Simulation summary

rev-vdW-DF2 gives an ordered monolayer of the thiol C6HF5S (R-SH → RS* + H*, R = pentafluorophenyl, H* on a surface anion) on bare (0001) surface of α-Al2O3 (3.41 molecules per nm², 2 per cell) (remark: this kind of calculation missed its lab check) a height of the monolayer's topmost atom above that of the uncoated surface, excluding hydrogen atoms of 6.5 Å.
ωB97M-V/C-PCM//B3LYP-D4 with no outer waters and a literature proton hydration energy predicts that the aqueous half-reaction [MoO2F4]²⁻ + e⁻ ⇌ [MoO2F4]³⁻ (remark: the same calculation in ωB97M-V/SMD missed its lab check) has an E° vs SHE of -1.30 V.
r²SCAN+rVV10 gives the reaction Si-O + HF → Si-F + H-O of one molecule with one Si-O bond in amorphous SiO2 of ordinary density, built by bond switching (at one 1.63 Å bond picked as typical, with the attacked Si bonded to 4 O, and the leaving O to 2 Si at an angle of 130° to the bond, at the transition state) (remark: the glass is a bond-switching model) an imaginary-mode wavenumber with the rest of the host held rigid of 421 cm-1, a d(Si–O) between the attacked and leaving atoms of 1.81 Å, a Si–F distance (attacked atom to the molecule's F) of 1.98 Å, a r(F_mol···H_transferred) of 1.09 Å and an O(leaving)–H(transferred) distance of 1.29 Å.
r²SCAN-D4//ωB97X-D3(BJ) gives the gas-phase ligand exchange Ti(N(CH3)2)4 + SiH2Cl2 → Ti(N(CH3)2)3Cl + SiH2ClN(CH3)2 (remark: not checked against measurements) a singlet TS enthalpy relative to isolated reactants (T = 298 K) of 3.4 kJ mol⁻¹.
DFT-PBEsol predicts that the (113) twin boundary in C54 TiSi2 (with a the shortest axis and c the longest) (remark: not checked against measurements) has a GB energy of 1.416 J m-2.
r²SCAN+rVV10 gives an inhibitor layer of CF3COOH (bound by CF3COOH → C2O2F3* + ½ H2) on bare Cu(111) (1.48 nm² cell) (remark: this method missed its lab check on layers' densities and losses) a saturation coverage, until sites run out or further molecules gain over 0.5 eV less than the first of 6.1 molecules per nm².
r²SCAN+rVV10 predicts that the reaction Si-O + H2S → Si-SH + H-O of one molecule with one Si-O bond in organosilicate glass (SiCOH) with two methyl groups to three Si (modelled as Si27C18O45H54) (at one 1.63 Å bond picked as typical, with the attacked Si bonded to 3 O and 1 C, and the leaving O to 2 Si at an angle of 148° to the bond) (remark: the glass is a bond-switching model; rough, as the saddle's unstable mode wasn't resolved) has a zero-point energy (ZPE) contribution to the transition state energy, referenced to the isolated molecule and the empty glass of 0.07 eV.
HSE06 on r²SCAN geometries predicts that a Ga atom (bonded to 5 O at 1.81 to 2.28 Å) in amorphous Ga2O3 (defect-free, quenched sample 3) (remark: such values missed their lab check; a learned potential made the glass) has a C_Q (e²qQ/h) of ⁷¹Ga of -28.6 MHz.
r²SCAN with semicore states gives a Zn atom (bonded to 4 O at 1.91 to 2.12 Å) in amorphous oxide with a metal composition of In:Ga:Zn = 4:2:3 (defect-free, quenched sample 5) (remark: such values missed their lab check; a learned potential made the glass) a zinc-67 quadrupolar coupling C_Q of 28.1 MHz.
r²SCAN+rVV10 gives the reaction H2(g) + C2H5* → H* + C2H6(g) (exchange with a surface group; the molecule's H atom bonds to the surface group's C atom, and the rest of the molecule stays on the surface) at a surface Ga atom on H/GaN(0001), with the reaction site excluded from the H coverage (H on three top atoms in four, a neighbouring Ga bears H, 1.05 nm² cell) (remark: not checked against measurements) an energy of adsorption before reaction, with negative values for bound states of -0.24 eV, an E(separated products) − E(separated reactants) of -0.07 eV, a reaction energy ΔE, separated reactants → adsorbed products (before desorption) of -0.53 eV and a desorption energy E_des (gaseous product) of 0.46 eV.
transition-state theory with Eckart tunneling on ωB97M-V//ωB97X-D3(BJ) gives the gas-phase silylation ZnCl2 + SiH2Cl2 → Zn(SiHCl2)Cl + HCl (remark: not checked against measurements) a decadic logarithm of the reaction rate constant in cm³ per molecule per second at 100 °C in the high-pressure limit of -37.5, a decadic logarithm of the reaction rate constant in cm³ per molecule per second at 200 °C in the high-pressure limit of -32.4, a decadic logarithm of the reaction rate constant in cm³ per molecule per second at 300 °C in the high-pressure limit of -29.0 and a decadic logarithm of the reaction rate constant in cm³ per molecule per second at 400 °C in the high-pressure limit of -26.5.
CCSD(T)//PBE0-D3(BJ) gives the gas-phase reaction iPr-dad → CH3CH(CH3)NCHCHNH + CH3CHCH2 (iPr-dad: 1,4-diisopropyl-1,4-diazabutadiene) (remark: not checked against measurements) a ΔrH(298 K) of 91.8 kJ mol⁻¹.
HSE06 on r²SCAN geometries predicts that an In atom (bonded to 5 O at 2.05 to 2.32 Å) in amorphous InGaZnO4 (cooled at 270 K/ps) (defect-free, quenched sample 6) (remark: such values missed their lab check, which had only other elements; a learned potential made the glass) has a ¹¹⁵In NQCC (C_Q) of -268 MHz.
DFT-r2SCAN predicts that a Ga atom (bonded to 4 O; 3.25 Å from the defect) at interstitial H (charge -1; as a hydroxyl; nearest metals Zn at 2.4 Å, Zn at 2.4 Å, Zn at 2.4 Å, Ga at 2.9 Å and Zn at 2.9 Å) in Ga-Zn-O in the amorphous phase (Ga:Zn at. ratio 1:5) (remark: not checked against measurements; a learned potential made the glass; metals trap two of the electrons, and in HSE06 such forms are almost never as stable as charge +1; without the cell's charged background, about 0.2 eV higher per unit of positive charge; with the core hole its sign may differ) has an initial-state gallium 1s core-electron binding energy minus its mean value in the film without defects of 0.11 eV and a Ga 1s binding energy shift in the initial-state approximation, relative to the same atom without the defect of 0.08 eV.
HSE06 ΔSCF predicts that a Zn atom (bonded to 4 O at 1.93 to 2.19 Å; 0.1 Å into the amorphous HfO2 from the interface) in a stack of HfO2 on InGaZnO4 (both amorphous) (remark: atoms' shifts narrowly missed their lab check; one small model of the interface; the band offset between the layers probably has the wrong sign) has a Zn 2p binding energy shift relative to the average inside the amorphous InGaZnO4 of -0.69 eV.
transition-state theory on rev-vdW-DF2//r²SCAN+rVV10 (no better than guessing on published processes) gives the initial uptake of bis(ethylcyclopentadienyl)ruthenium after the inhibitor aniline (100 Pa; a full layer wherever it stays) on bare Co(0001) versus methylated amorphous SiO2 (a model of SiOCH), with 2.8 Si-CH3 and 1.4 OH per nm² (precursor at 10 Pa) (remark: this method missed its lab check on sticking probabilities; first steps on ideal surfaces, not a film's selectivity; one patch of a glass that a learned potential made; the limits are for a further step that takes 1 s or no time; the slab may have a lower form; this approach missed its lab check on selectivity; uptake on Co(0001) may be too high; uptake on SiOCH is rough) a lower bound on log10(r_uptake on Co(0001) / r_uptake on SiOCH) at 150 °C of 12.8 and an upper limit of the common logarithm of the uptake rate on Co(0001) divided by that on SiOCH, 150 °C of 15.7.
scalar-relativistic r²SCAN gives an isolated neutral He–Rh atom pair (lowest electronic state found, relative to the separate atoms) (remark: not checked against measurements) an interaction energy at a separation of 2.2 Å of 0.190 eV, an interaction energy at a separation of 2.4 Å of 0.122 eV, an interaction energy at a separation of 2.6 Å of 0.080 eV and an interaction energy at a separation of 2.8 Å of 0.051 eV.
DFT-r2SCAN predicts that Al-terminated CsCl-type NiAl(100) under a thin melt-quenched Ta layer (layer of 26 atoms per nm², mean of 2 samples, 131 Å² surface cell) (remark: a learned potential made the layer) has an average Al–Ta bond length between deposited atoms and the substrate of 2.90 Å.
HSE06 (partly with r²SCAN force constants) + T-matrix and Boltzmann transport gives a substitutional yttrium impurity at the boron site (YB) in cubic BAs (F-43m, no. 216) (neutral, Y relaxed off the site, like an interstitial beside a vacancy, 1e20 defects/cm³) (remark: the same calculation in r2SCAN missed its lab check; from a small supercell, whose images affect the defect strongly) a suppression of the phonon thermal conductivity at room temperature of 94 % and an added lattice thermal resistivity Δ(1/κL) at room temperature of 9.6 m K/kW.
DD-r²SCAN gives a substitutional titanium impurity at the gallium site (TiGa) in GaAs (net spin 1 μB at charge 0 and 2 μB at charge -1) (remark: such barriers missed their lab check, and real ones can be far lower) a classical electron trapping barrier from configuration-coordinate potential energy curves, defect charge 0 before capture of 0.05 eV and an activation barrier for capture of an electron at charge 0, Marcus model of 0.05 eV.
PBEsol on r²SCAN geometries gives Ru impurity in cubic Ta (Im-3m, no. 229) (remark: the same calculation in r2SCAN missed its lab check on differences between solutes) an equilibrium activation enthalpy of vacancy-assisted diffusion, with its most stable site as the zero of energy of 4.90 eV.
HSE06 on r²SCAN+rVV10 geometries gives Sc+Nb co-substituted ZrO2 with the tetragonal P42/nmc structure (cation-site fractions: 12.5% Sc, 12.5% Nb) (stress-free, one quasi-random Zr24Sc4Nb4O64 cell) (remark: the same calculation in r2SCAN+rVV10 missed its lab check) a total energy relative to the ferroelectric orthorhombic phase (Pca21) of 24.9 meV per formula unit.
r²SCAN+rVV10 predicts that a gain peak (mostly the bend of CH bonded to two C and Hf) in the infrared difference spectrum (after less before, reacting groups only, field normal to the surface, 20 cm-1 line width) of the step N-H* + HfCp(NMe2)3 → N-Hf(C5H5)(NMe2)2* + HNMe2 on β-Si3N4(0001) with 6.0 NH2 and 6.0 NH per nm² (1.5 nm² cell) (remark: such values missed their lab check in r2SCAN+rVV10; the product may have lower forms) has a harmonic wavenumber of 1032 cm-1.
optB88-vdW on rev-vdW-DF2 geometries predicts that an ordered monolayer of the alkyne C6H10 (R-C≡CH → RCC* + ½ H2, R = butyl) on bare Ru(0001) substrate (3.97 molecules per nm², 1 per cell) (remark: not checked against measurements; noisy by about 0.05 eV) has a work function Φ of the uncoated substrate of 5.32 eV.
ωB97X-D3(BJ) predicts that the product complex of the gas-phase ligand exchange Ru(Me-amd)2(CO)2 + Si2H6 → RuH(Me-amd)(CO)2 + CH3NC(CH3)N(CH3)SiH2SiH3 (singlet; Me-amd: N,N'-dimethylacetamidinate) has an interatomic distance R(Ru-N) for the bond cleaved during the reaction of 3.94 Å, a Mayer bond index of the Ru-N bond that the reaction cleaves of 0.00, an interatomic distance R(Si-H) for the bond cleaved during the reaction of 4.14 Å, a Mayer bond index of the Si-H bond that the reaction cleaves of 0.00, a Ru–H distance (bond formed in the reaction) of 1.60 Å and a Mayer bond order for the ruthenium–hydrogen bond established in the course of the reaction of 0.88.
ωB97M-V/SMD//B3LYP-D4 gives the aqueous cleavage of the Si-Si bond of SiH2(OH)-Si(SiH3)2GeH3 (a cluster model of SiGe) by F⁻ (3 further explicit waters, etchant at 1 mol/L, associative path) (remark: this method missed its lab check) a ΔG‡ at 25 °C (maximum rise in G from the reactants or any prior minimum) of 33.5 kJ mol⁻¹, a per-bond log10 TST rate (rate in s⁻¹) for 1 M etchant at T = 25 °C of 6.9 and a log k2 (Eyring, per bond, k2 in M⁻¹ s⁻¹, 25 °C, infinite dilution) of 6.9.
DD-r²SCAN predicts that an arsenic–oxygen defect pair (As_Ge–O_i) in Ge (in its lowest form at each charge) has a lowest eigenvalue of the elastic dipole tensor in charge state +1, with the Fermi level at the VBM (positive for lattice expansion) of 3.1 eV, a middle eigenvalue of the elastic dipole tensor, charge state +1, EF at the valence band maximum (positive for lattice expansion) of 3.7 eV and a highest elastic dipole principal value for the defect with charge +1, Fermi level at the top of the valence band (expansion positive) of 14.9 eV.
PBEsol + Boltzmann transport with a constant mean free path gives hexagonal Li2ZnSi (P6_3/mmc, no. 194) (r2SCAN structure) (remark: not checked against measurements) a transverse ordinary magnetoresistance Δρ/ρ0 (three-axis mean, B × mean free path = 100 T·nm) of 2.1 %, a transverse ordinary magnetoresistance Δρ/ρ0 (three-axis mean, B × mean free path = 1000 T·nm) of 47 %, a longitudinal orbital magnetoresistance Δρ/ρ at Bℓ = 100 T nm, averaged over three axes of 0.20 % and a longitudinal orbital magnetoresistance Δρ/ρ at Bℓ = 1000 T nm, averaged over three axes of 3.3 %.
transition-state theory on optB88-vdW//r²SCAN+rVV10 predicts that the reaction O-H* + HfCl4 → O-HfCl3* + HCl at a full inhibitor layer of hexanethiol (bound by HexSH + OH* → C6H13S* + H2O; 4.2 per nm²) on a-HfO2 with a surface OH coverage of 6.7 per nm² (1.19 nm² cell, gas at 10 Pa) (remark: not checked against measurements; from a constrained structure, not a true saddle; one patch of a glass that a learned potential made; the true top may be higher; with estimated vibrations) has a decadic logarithm of the rate coefficient in s⁻¹ for reaction out of the adsorbed state at 250 °C of 2.6.
optB88-vdW//r²SCAN+rVV10 gives the reaction [C4H11O3P]* + Ru(tmm)(CO)3 → [C4H11O3P]Ru(tmm)(CO)2* + CO (Ru(tmm)(CO)3 = tricarbonyl(trimethylenemethane)ruthenium) at a full inhibitor layer of butylphosphonic acid (bound by BuPO3H2 + OH* → PC4H10O3* + H2O; 3.4 per nm²) on a-TiO2 with a surface OH coverage of 4.1 per nm² (1.46 nm² cell) (remark: not checked against measurements; one patch of a glass that a learned potential made) a ΔE_rxn (separated reactants → adsorbed products) of 0.38 eV.
PBEsol on r²SCAN+rVV10 geometries gives a freestanding (110)-oriented monoclinic ZrO2 (P21/c) thin film with a thickness of 8 cation layers (with 3 HCl taken up on each face per 39 Å² cell) (remark: not checked against measurements; sensitive to the arrangement of H) an absolute value of the vacuum-level discontinuity across the film of 0.00 eV.
DFT-PBEsol gives the antipolar Pbca phase of ZrO2 with 3.12% cation-site Ga and 1.56% anion-site F substitution (stress-free, one quasi-random Zr31GaO63F cell) (remark: not checked against measurements) a shortest lattice parameter of the pseudocubic cell of 5.017 Å, an intermediate pseudocubic lattice constant of 5.067 Å and a largest of the three pseudocubic cell lengths of 5.244 Å.